When beta-Ge3N4 (started as P63) is calculated with GGA-PBEsol, the energy difference ΔE with respect to the P63/m phase is 0.00 meV atom⁻¹. When γ-Si3N4 is calculated with GGA-PBE (remark: doubtful: it includes the strain energy of another functional's geometry), the energy difference ΔE with respect to the P63/m phase is 140.6 meV atom⁻¹.